Calculated properties

hybrid DFT (HSE06) run on 4H-SiC (space group P63mc), Ta on Si's site, 4H polytype, charge -1, spin 1, on the quasi-cubic site of Si, about C3v symmetry, nucleus: Si with 4 C at 1.84 to 1.92 Å, 2.89 Å from the atom with the most spin, mean of 3 alike finished: net spin on the atom (in its Voronoi cell) = 0.053 electrons, net s spin on the atom (in its PAW sphere) = 0.006 electrons, net d spin on the atom (in its PAW sphere) = 0.013 electrons